{"formula": "Th2GdBaAs4", "sg": "R-3m, No. 166", "xc": "r2SCAN+rVV10", "remark": "the magnetic order is undecided", "magnetic moment per atom [μB per atom]": 0.00}
{"formula": "Mn2AlO2(PO4)", "sg": "C2", "xc": "r2SCAN+U", "magnetic moment per atom [μB per atom]": 0.00}
{"formula": "bismuth tungstate (Bi2WO6)", "sg": "Aea2, No. 41", "xc": "r2SCAN+rVV10", "magnetic moment per atom [μB per atom]": 0.00}
{"formula": "MnFeCl4", "sg": "P21212", "xc": "r2SCAN+U", "magnetic moment per atom [μB per atom]": 0.00}